Calculated properties

Within r²SCAN+SOC, gold-site zirconium (ZrAu) in A15 Ta3Au (1-in-8 replacement) is found to have an electronic density of states near the Fermi level (within about 0.4 eV) of 0.966 states/eV per atom.
Hg3Zn3Se3STe2 (space group Cm) was studied in r2SCAN, where its directionally averaged hole effective mass (harmonic mean) equals 0.126 m_0 and its ΔH_mix relative to Hg3Zn3Se4Te2 (Cm) and Hg3Zn3S4Te2 (Cm) equals -3.828 meV atom⁻¹.
Within PBEsol, carbon-site aluminum (AlC) in rubidium cyanamide (space group C2/m) (1-in-7 replacement) is found to have a total spin magnetic moment of the cell of 1 μ_B and a highest spin magnetic moment among all atomic sites of 0.277 μ_B.
Within PBEsol, Pb2Se5 (space group P1) is found to have an electronic density of states near the Fermi level (within about 0.4 eV) of 0.292 states/eV per atom.
A neutral vacancy on the palladium sublattice (VPd) in KPdH (space group Cmcm) (36-atom simulation cell) was studied in r2SCAN, where its computed max. energy gap near EF equals 1.045 eV and its computed HOMO-LUMO gap equals 1.045 eV.
Within PBEsol, iridium-site palladium (PdIr) in L12 NbIr3 (1-in-24 replacement) is found to have a ΔE_sub of 0.51 eV.
Ta substituting for Sn in Cd2SnSiAs4 (space group I-4) (1 in 4) was studied in PBEsol+SOC, where its total spin magnetic moment of the cell equals 0.923 μ_B, its highest spin magnetic moment among all atomic sites equals 0.500 μ_B and its maximum magnitude of the site-projected orbital moment equals 0.117 μ_B.
Within vdW-DF-cx, ScIr2Ga4 (space group R-3m) is found to have an electronic density of states near the Fermi level (within about 0.2 eV) of 0.466 states/eV per atom.
Within MACE-MPA-0 (machine-learned potential), Ga2Al3PSb3As (space group C2) is found to have a longitudinal wave velocity of the polycrystalline aggregate of 4.748 km/s, an aggregate shear-wave velocity VS of 2.598 km/s and a Debye temperature ΘD from the average sound velocity of 289.6 K.
Sn substituting for Si in Mg2Si (space group Pnma) (1 in 16) was studied in r2SCAN, where its ΔE_sub equals -0.04 eV.
Within r²SCAN+rVV10, manganese(II) tungstate (space group Cmcm) (remark: not the ground state) is found to have a computed max. energy gap near EF of 2.298 eV and a computed HOMO-LUMO gap of 2.298 eV.
Palladium-site silver (AgPd) (site 2 of 4) in Co3Pd2 (space group P3m1) (doped with 25% silver) was studied in OFR2, where its electronic density of states near the Fermi level (within about 0.4 eV) equals 0.916 states/eV per atom, its spin polarization near the Fermi level equals -63.92 %, its total spin magnetic moment of the cell equals 11.58 μ_B and its highest spin magnetic moment among all atomic sites equals 1.994 μ_B.
The (10-10) surface of Mn2Ga2Ge (space group P-3m1) (10.6 Å film) was studied in PBEsol, where its magnetic moment equals 0.88 μB per atom.
Within HSE06, a (10-10)-oriented CaPt2 surface (space group P6_3/mmc) (13.9 Å thin film) is found to have a computed Eg of 0.00 eV.
Within PBEsol, a (001)-oriented SrIrIn2 surface (space group Cmcm) (8.0 Å thin film) is found to have an electronic density of states near the Fermi level (within about 0.2 eV) of 0.484 states/eV per atom.
Within rev-vdW-DF2, hafnium-site cadmium (CdHf) in rock-salt hafnium mononitride (doped with 12.5% cadmium) is found to have an electronic density of states near the Fermi level (within about 0.4 eV) of 0.275 states/eV per atom.